1. β-MnB, +1.5% axial strain in the [010] direction: DFT (PBEsol) density of states within about 0.2 eV of the Fermi level 0.591 states/eV per atom, spin polarisation near the Fermi level 30.08 %, largest spin moment on one atom 1.820 μB, energy relative to the unstrained cell 2.419 meV/atom, uniaxial stress, positive in tension 6.564 GPa
2. orthorhombic MoNbTe4 (#38), +1.6% axial strain in the [100] direction: r2SCAN meta-GGA density of states within about 0.2 eV of the Fermi level 0.519 states/eV per atom
3. cubic Pd3ScB (#221), at the lattice parameters of LaPd3B: PBEsol+SOC density of states within about 0.2 eV of the Fermi level 0.764 states/eV per atom
4. orthorhombic Fe6NiCo (#65): HSE06 hybrid DFT density of states within about 0.2 eV of the Fermi level 0.424 states/eV per atom, spin polarisation near the Fermi level -46.85 %, largest spin moment on one atom 3.111 μB